Calculated properties

| Compound | System | Method | Remark | Result |
|---|---|---|---|---|
| solid Nb2Sr(dmae)2(C2H6O)2(OEt)10 (C2H6O has SMILES CCO) | molecular crystal, space group Pbcn, 4 formula units per primitive cell, an ordered model of a disordered crystal | rev-vdW-DF2 | this method missed its lab check on differences between like compounds; this functional's sublimation energies depend on the pseudopotentials | magnitude of the static lattice energy (vibrations neglected) 188.6 kJ mol⁻¹; sublimation enthalpy at 298 K from the static energy with a −2RT correction 183.6 kJ mol⁻¹; energy cost of breaking up the lattice into free molecules without geometry relaxation 216.1 kJ mol⁻¹; intramolecular energy change on going from the crystal conformation to the relaxed gas-phase conformation -27.5 kJ mol⁻¹ |
| solid La(C5HMe4)3 (C5HMe4 has SMILES Cc1c(C)c(C)[cH-]c1C) | molecular crystal, space group R-3, 2 formula units per primitive cell, hypothetical packing copied from the Ce analogue | rev-vdW-DF2 | this method missed its lab check on differences between like compounds; this functional's sublimation energies depend on the pseudopotentials | magnitude of the static lattice energy (vibrations neglected) 154.0 kJ mol⁻¹; heat of sublimation at 298 K 150.0 kJ mol⁻¹; energy cost of breaking up the lattice into free molecules without geometry relaxation 157.9 kJ mol⁻¹; intramolecular energy change on going from the crystal conformation to the relaxed gas-phase conformation -4.0 kJ mol⁻¹ |
| conversion 2 CdBr2 (solid) → Cd2Br4 (gas) | layered structure, space group P63mc, 2 formula units per primitive cell | r2SCAN+rVV10//rev-vdW-DF2 | the same calculation in rev-vdW-DF2 missed its lab check on differences between like compounds | magnitude of the static lattice energy (vibrations neglected) 264.0 kJ mol⁻¹; heat of sublimation at 298 K 259.3 kJ mol⁻¹ |
| solid Hf(C9H20N3)2Cl2 (C9H20N3 has SMILES CCN=C([N-]C(C)(C)C)N(C)C) | molecular crystal, space group P21/c, 4 formula units per primitive cell, hypothetical packing copied from the Zr analogue, an ordered model of a disordered crystal | PBE0-D4//rev-vdW-DF2 | the same calculation in rev-vdW-DF2 missed its lab check on differences between like compounds | magnitude of the static lattice energy (vibrations neglected) 134.4 kJ mol⁻¹; sublimation enthalpy at 298 K from the static energy with a −2RT correction 129.4 kJ mol⁻¹; van der Waals (D4) contribution to the static-lattice sublimation energy 136.3 kJ mol⁻¹ |
| sublimation 1/2 Ga2(C12H26N2O2)2(Me)2(s) → GaC13H29N2O2(g) (C12H26N2O2 has SMILES CN(C)CCN(CC(C)(C)[O-])CC(C)(C)[O-]) | molecular crystal, space group P21/c, 2 formula units per primitive cell, hypothetical packing copied from the Al analogue | PBE0-D4//rev-vdW-DF2 | the same calculation in rev-vdW-DF2 missed its lab check on differences between like compounds | magnitude of the static lattice energy (vibrations neglected) 139.7 kJ mol⁻¹; sublimation enthalpy at 298 K from the static energy with a −2RT correction 134.7 kJ mol⁻¹ |
| the sublimation In2(dmae)2(Me)4(s) → In2(dmae)2(Me)4(g) | molecular crystal, space group Pna21 | r2SCAN+rVV10//rev-vdW-DF2 | the same calculation in rev-vdW-DF2 missed its lab check on differences between like compounds | magnitude of the static lattice energy (vibrations neglected) 127.3 kJ mol⁻¹; heat of sublimation at 298 K 122.8 kJ mol⁻¹ |
| sublimation Zn4(C4H10NO)4(Me)4(s) → Zn4(C4H10NO)4(Me)4(g) (C4H10NO has SMILES CCN([O-])CC) | molecular crystal, space group P21/c, 4 formula units per primitive cell | rev-vdW-DF2 | this method missed its lab check on differences between like compounds; this functional's sublimation energies depend on the pseudopotentials | magnitude of the static lattice energy (vibrations neglected) 162.6 kJ mol⁻¹; sublimation enthalpy at 298 K from the static energy with a −2RT correction 157.6 kJ mol⁻¹; energy cost of breaking up the lattice into free molecules without geometry relaxation 171.0 kJ mol⁻¹; intramolecular energy change on going from the crystal conformation to the relaxed gas-phase conformation -8.4 kJ mol⁻¹ |
| solid Hf(iPr-amd)2Cl2 | molecular crystal, space group P21/c, 8 formula units per primitive cell, hypothetical packing copied from the Zr analogue | PBE0-D4//rev-vdW-DF2 | the same calculation in rev-vdW-DF2 missed its lab check on differences between like compounds | magnitude of the static lattice energy (vibrations neglected) 115.1 kJ mol⁻¹; sublimation enthalpy at 298 K from the static energy with a −2RT correction 110.1 kJ mol⁻¹; van der Waals (D4) contribution to the static-lattice sublimation energy 126.2 kJ mol⁻¹ |